Calculated properties

| formula | space group | system | method | remark | result |
|---|---|---|---|---|---|
| Cs2ZrSnTe4 | P2/c | (10-1) surface, slab: large | the study of adsorption in HSE06+D4 (starting from r²SCAN+rVV10's structures) | - | adsorption energy of CO by HSE06+D4 -0.84 eV |
| Rb2NiAs2 | Cmcm | (010) surface, slab: large | the study of adsorption in HSE06+D4 (starting from r²SCAN's structures) | - | adsorption energy of CO by HSE06+D4 -0.52 eV |
| Ta2Ru8Al7Ge | Amm2 | (001) surface | the study of adsorption in HSE06+D4 (starting from r²SCAN's structures) | on one of two sides that nearly tie | adsorption energy of CO by HSE06+D4 -0.87 eV; adsorption energy of H less that of CO by HSE06+D4 0.28 eV |
| BiNbO4 | P-1 | (001) surface | the study of adsorption in HSE06+D4 (starting from r²SCAN's structures) | - | adsorption energy of CO by HSE06+D4 -0.29 eV |
| Ca3GeI2 | No. 12 | (010) surface plane | the study of adsorption in HSE06+D4 (starting from r²SCAN+rVV10's structures) | - | adsorption energy of CO by HSE06+D4 -1.98 eV |
| zinc-blende GeSi | No. 216 | (110) surface plane, slab: large | the study of adsorption in HSE06+D4 (starting from r²SCAN's structures) | - | adsorption energy of CO by HSE06+D4 -0.98 eV |
| PbHfS3 | No. 62 | (101) surface plane, slab: large | the study of adsorption in HSE06+D4 (starting from r²SCAN+rVV10's structures) | - | adsorption energy of CO by HSE06+D4 -0.69 eV |
| AgAlGeS4 | No. 82 | (100) surface plane, slab: large | the study of adsorption in HSE06+D4 (starting from r²SCAN's structures) | - | adsorption energy of CO by HSE06+D4 -0.77 eV |
| Ag2GaAlO4 | No. 164 | (10-10) surface plane, slab: large | the study of adsorption in HSE06+D4 (starting from r²SCAN's structures) | - | adsorption energy of CO by HSE06+D4 -0.49 eV |
| V3Ga2C2 | No. 194 | (0001) surface plane | the study of adsorption in HSE06+D4 (starting from r²SCAN's structures) | - | adsorption energy of CO by HSE06+D4 -0.78 eV |
| NaScTe2 | No. 166 | (10-14) surface plane, slab: large | the study of adsorption in HSE06+D4 (starting from r²SCAN+rVV10's structures) | - | adsorption energy of CO by HSE06+D4 -0.75 eV |
| RhSbSe | No. 198 | (100) surface plane, slab: large | the study of adsorption in HSE06+D4 (starting from r²SCAN+rVV10's structures) | - | adsorption energy of CO by HSE06+D4 -1.90 eV |
| LiBaP | No. 187 | (11-22) surface plane | the study of adsorption in HSE06+D4 (starting from r²SCAN's structures) | - | adsorption energy of CO by HSE06+D4 -0.98 eV |
| Li2IrO3 | No. 2 | (001) surface plane | the study of adsorption in HSE06+D4 (starting from r²SCAN's structures) | - | adsorption energy of CO by HSE06+D4 -1.37 eV |
| stannite CuZn2GaS4 | - | (102) surface plane, slab: large | the study of adsorption in HSE06+D4 (starting from r²SCAN's structures) | - | adsorption energy of CO by HSE06+D4 -0.68 eV |
| CuZn2AlS4 | No. 121 | (102) surface plane, slab: large | the study of adsorption in HSE06+D4 (starting from r²SCAN's structures) | - | adsorption energy of CO by HSE06+D4 -0.71 eV |
| MgBeTe2 | I-42d | (102) surface, slab: large | the study of adsorption in HSE06+D4 (starting from r²SCAN+rVV10's structures) | - | adsorption energy of CO by HSE06+D4 -0.83 eV |
| Cs4NiPtAs4 | No. 12 | (100) surface plane, slab: large | the study of adsorption in HSE06+D4 (starting from r²SCAN's structures) | - | adsorption energy of CO by HSE06+D4 -0.76 eV |
| K8Sc9Zr18O18N18 | No. 156 | (0001) surface plane | the study of adsorption in HSE06+D4 (starting from r²SCAN's structures) | - | adsorption energy of CO by HSE06+D4 -0.34 eV |
| Ni4OF6 | No. 127 | (110) surface plane, slab: large | the study of adsorption in HSE06+D4 (starting from r²SCAN's structures) | - | adsorption energy of CO by HSE06+D4 -0.77 eV |
| AgCuSiS3 | No. 9 | (010) surface plane, slab: large | the study of adsorption in HSE06+D4 (starting from r²SCAN's structures) | - | adsorption energy of CO by HSE06+D4 -0.54 eV |
| La4Pd2ThTe8 | No. 3 | (10-1) surface plane | the study of adsorption in HSE06+D4 (starting from r²SCAN+rVV10's structures) | - | adsorption energy of CO by HSE06+D4 -1.18 eV |
| CuSi2P3 | Cc | (010) surface, slab: large | the study of adsorption in HSE06+D4 (starting from r²SCAN's structures) | - | adsorption energy of CO by HSE06+D4 -0.72 eV |
| 2H-WS2 | P63/mmc | (0001) surface | the study of adsorption in HSE06+D4 (starting from r²SCAN+rVV10's structures) | - | adsorption energy of CO by HSE06+D4 -0.13 eV |